Computed values

Y5GaTe4 [#87]
functional: r²SCAN+rVV10
average interband ε_2 from 800 to 2500 nm: 7.5
average C_abs/V of a small sphere in water (λ = 700–1350 nm): 11.1 μm² per μm³
average C_abs/V of a small sphere in water (λ = 400–700 nm): 17.9 μm² per μm³

Cu2HgGeTeSe3 [#8]
functional: r²SCANh
magnetization M: 0.0 μ_B/atom

KLiTe [#129]
functional: phonons at Γ and the response to a field (r²SCAN+rVV10)
static relative permittivity supplied to AMSET: 7.6
effective PO phonon energy ħω_PO: 24 meV

AcN (actinium nitride) [#186]
functional: r2SCAN meta-GGA
bulk modulus B_0: 80 GPa

BaRuO4 [#88]
functional: r2SCAN meta-GGA
remark: without scattering by spins
BTE-calculated LTC along the a axis at room temperature using r2SCAN: 1.54 W/(m·K)
lattice thermal conductivity along the b axis at room temperature (BTE, r2SCAN): 1.54 W/(m·K)
phonon thermal conductivity along the c axis at room temperature from r2SCAN Boltzmann transport calculations: 1.29 W/(m·K)
average LTC at room temperature excluding isotope scattering, from r2SCAN Boltzmann transport calculations: 1.46 W/(m·K)
phonon thermal conductivity κ_ph in the direction where it is highest, from the Boltzmann equation with r2SCAN at room temperature: 1.54 W/(m·K)

Rb2Sb4S7 [#14]
functional: HSEsol
magnetization M: 0.0 μ_B/atom

YAg3 [#139]
functional: r2SCAN meta-GGA
magnetization M: 0.0 μ_B/atom

LaSc4Pd5 [#123]
functional: r2SCAN meta-GGA
V/N: 19 Å^3/atom